Calculated properties

A (10-10) slab of Fe2P-type zirconium dioxide was studied in r2SCAN meta-GGA, where its surface energy equals 0.68 J/m^2. In experiments on ZrO2 (phase not stated), the mean surface energy is 0.6 J/m².
TaFeRuSi [F-43m, no. 216] was studied in r2SCAN meta-GGA, where its incompressibility equals 240 GPa.
CdIn4C4H10F12 [R3m, no. 160] was studied in r2SCAN meta-GGA, where its atomic volume equals 11.9 A^3/atom.
Within HSE06 hybrid DFT, MgZnScAlS5 [P3m1] is found to have a calculated minimum direct band gap of 1.87 eV.
CeMgCu4 [F-43m] was studied in r2SCAN meta-GGA, where its mass density equals 7.34 g/cm³, its energy relative to competing phases equals 0 meV/atom, its cohesive energy (E_coh) equals 3.69 eV atom⁻¹ and its electronic density of states at the Fermi level N(EF) equals 0.66 per eV per atom.
Within HSE06 hybrid DFT, Zn7Be7Se10S4 [Fdd2, no. 43] is found to have a calculated E_gap of 3.62 eV.
In2HfO5 [P-1, no. 2] was studied in r2SCAN meta-GGA, where its atomic volume equals 12.7 A^3/atom.
Within r2SCAN+rVV10, BiNb2O7 [Cc, no. 9] is found to have a calculated minimum direct band gap of 1.82 eV.
Within r2SCAN meta-GGA, Sr2Be3Sc2SiO10 [R3m, no. 160] is found to have a formation energy per atom of -3.22 eV atom⁻¹.
Ca5Fe2(CO3)8 [P1, no. 1] was studied in r2SCAN meta-GGA, where its net magnetization equals 0.00 μ_B/atom.
Within PET-MAD, harmonic, on a structure that the potential relaxed and DFT didn't, ZrNiAg2 [Cmcm, no. 63] is found to have a lowest zone-center optical phonon frequency (MLIP, imaginary shown as negative) of 52 cm-1, an ω_max(Γ) (MLIP, no LO-TO splitting) of 255 cm-1, a lowest phonon frequency at cell-doubling wavevectors from a machine-learning potential (negative if imaginary) of 25 cm-1, an imaginary soft-mode frequency from an ML potential (most negative value, 0 if none) of 0 cm-1, a MLIP maximum phonon frequency of 264 cm-1 and an average vibrational frequency calculated with a machine-learned force field of 131 cm-1.
Within r2SCAN meta-GGA, Ti3WN6 [Fdd2, no. 43] is found to have a formation energy per atom of -1.14 eV atom⁻¹.
Within r2SCAN meta-GGA, TiVAs2 [P-3m1, no. 164] is found to have an atomic volume of 17.2 A^3/atom.
Within r2SCAN+rVV10, Ti2SnO5 [P-1] is found to have a mass density of 4.62 g/cm³ and a cohesive energy (E_coh) of 6.30 eV atom⁻¹.
NbCrP3 [Cm] was studied in r2SCAN+rVV10, where its formation energy per atom equals -0.56 eV atom⁻¹.
Within r2SCAN meta-GGA, Co3Se4 (tricobalt tetraselenide) [P2/m, no. 10] is found to have a mass density of 6.93 g/cm³, a cohesive energy (E_coh) of 3.76 eV atom⁻¹ and an electronic density of states at the Fermi level N(EF) of 0.135 per eV per atom. Measurements on Co3Se4 (bornhardtite, Fd-3m) find a density of 6.17 g/cm³.
Within r2SCAN meta-GGA, Cr2SnGe [P-3m1, no. 164] is found to have a maximum local moment m_max of 3.04 Bohr magnetons, a Js of 0.00 T and an absolute value of the spin polarization at EF of 0.00 %.
The (001) surface of MnCu2 [C2/m] was studied in r2SCAN meta-GGA, where its surface energy equals 1.57 J/m^2.
Within r2SCAN meta-GGA, TaNbRu2 [I4/mmm, no. 139] is found to have a formation energy per atom of -0.29 eV atom⁻¹.
Within r2SCAN+rVV10, Hg3O2(BF4)I2 [P21/c, no. 14] is found to have a net magnetization per magnetic atom after relaxation of the spin directions of 0.00 Bohr magnetons.
Within r2SCAN meta-GGA, Co3Ni3P2S [P-62m, no. 189] is found to have a G of 47 GPa and an E-modulus of 131 GPa.
ZrCo3Ga2 [P-3m1, no. 164] was studied in r2SCAN meta-GGA, where its atomic volume equals 13.2 A^3/atom.
Within r2SCAN meta-GGA, Y6MnTe2 [P-62m, no. 189] is found to have a formation energy per atom of -0.71 eV atom⁻¹.
Within r2SCAN+U, Li3MnAl2NbO7 [R3m, no. 160] is found to have an energy gain of the lowest magnetic state found (collinear or noncollinear) over the trial's own order of 36.5 meV per magnetic atom, a frozen-geometry noncollinear (NCL) energy gain of 55.2 meV per magnetic atom, an angle between the nearest non-collinear spins of 120 °, a noncollinear (NCL) energy gain ΔE vs. the lowest collinear (CL) state of 36.5 meV per magnetic atom, a stabilisation energy of non-coplanar magnetic order with respect to the lowest-energy planar or collinear order of 0.0 meV per magnetic atom and an energy of the FM state above the lowest magnetic order (collinear or noncollinear) of 422 meV per magnetic atom.